Within HISS, Mg15HgIn4 (space group P4/mmm) is found to have a calculated HISS band gap of 0.00 eV.